Crystal  Case  Functional  Remark  Initial-state Si 2p CLS vs. the mean line of the defect-free Si0.75Ge0.25 interior [eV]  Total Si 2p BE shift minus its initial-state part (ref. mean line inside defect-free Si0.75Ge0.25) [eV]
HfO2/SiO2/strained-Si0.75Ge0.25(001) stack (Si in-plane lattice parameter)  Si atom (bonded to 1 H at 1.48 Å, 2 Si at 2.32 to 2.33 Å and 1 Ge at 2.38 Å; bonded to the added H; 1.6 Å into the Si0.75Ge0.25 from the Si0.75Ge0.25/SiO2 interface at the channel's upper face) at a Si vacancy with added 2 H (charge -1; spin moment 1 μB; 2.5 Å into the Si0.75Ge0.25 from the Si0.75Ge0.25/SiO2 interface at the channel's upper face) in a stack  PBEsol ΔSCF on HSE06 geometries  atoms' shifts narrowly missed their lab check; one small model of the interface; the alloy is an ordered stand-in; the frozen core made Si's shifts 12% too large in test molecules  -0.65  0.26